Calculated properties

Fe₆IrSn (C2/m, monoclinic); DFT-PBEsol; net magnetization: 1.8 μ_B/atom
HfTiSi2O8 (Pm), N substituting for O (site 8 of 8), 1 in 32; hybrid DFT (HSE06); computed max. energy gap near EF: 2.979 eV; computed energy gap between occupied and unoccupied states: 2.979 eV; total magnetic moment per cell: 1 Bohr magnetons; largest local spin magnetic moment μ_spin: 0.682 Bohr magnetons
K3NaAu2Bi2 (Pm), Ag substituting for Au, 25% Ag; hybrid DFT (HSE06); length of lattice vector a: 6.411 Å; unit cell dimension b: 6.369 Å; cell length c: 6.869 Å; average of the 2 shortest interatomic distances from the doping site: 2.784 Å; relative change in volume per atom: 0.120 %
Sc₄BiTe₃ (Pmmm, orthorhombic); DFT-PBEsol; mean atomic volume: 25 Å^3/atom
ordered Mg₀.₅Zn₀.₅Sc(110) surface (P4mm, tetragonal), 4.4 Å film; r2SCAN-L; computed E_gap: 0.0 eV
Ba₂CdB₂O₆(100) surface (C2/m, monoclinic), 4.2 Å film; vdW-DF-cx; electron affinity: 2.0 eV
KSnBr₃(100) surface (Cmcm, orthorhombic), 4.3 Å film; HISS; computed lowest direct bandgap: 3.373 eV
ordered Rb₂Se₀.₅Te₀.₅ (R3̄m, rhombohedral); hybrid DFT (HSE06); computed E_gap: 2.6 eV
TaVGe (P6̄2m, hexagonal); DFT (r2SCAN); length of lattice vector a: 6.789 Å; cell length c: 3.462 Å; ρ_calc: 10.98 g cm⁻³; average nearest-neighbor distance: 2.557 Å; average distance d_avg from Ge to the 6 nearest atoms: 2.569 Å
RaSb₂O₆(112̄0) surface (P3̄1m, trigonal), 8.0 Å film; hybrid DFT (HSE06); average nearest-neighbor distance: 2.015 Å; z_max − z_min of the slab's atomic positions: 7.525 Å; minimum interatomic distance: 1.834 Å
PtBr₂I₂ (C2/m, monoclinic), Se_Br, 1 in 10; r2SCAN+D3(BJ); substitution energy E_sub: 1.6 eV
L12 VNi₃ (Pm3̄m, cubic); hybrid DFT (HSE06); average DOS within approximately ±0.4 eV of the Fermi level: 0.536 states/eV per atom; spin polarization near the Fermi level: 83.87 %; largest local spin magnetic moment μ_spin: 1.514 Bohr magnetons
TiSn3NbS10 (P3m1), neutral S-on-Sn antisite (site 1 of 3), 45-atom cell; r2SCAN+D3(BJ); average DOS within approximately ±0.4 eV of the Fermi level: 0.224 states/eV per atom
Co4PtNi3 (R3m), (11-20) surface, 6.3 Å film; DFT-PBEsol; average nearest-neighbor distance: 2.360 Å; z_max − z_min of the slab's atomic positions: 5.482 Å; minimum interatomic distance: 2.298 Å
Sr₂Ir, (110) film, about 8 Å thick, with Co for the outermost Ir; DFT (r2SCAN) (remark: doubtful: the cell isn't fully relaxed); net magnetization: 0.4 μ_B/atom
V2Al3 (P4/m), (110) surface, 8.5 Å film; HISS; computed E_gap: 0.0 eV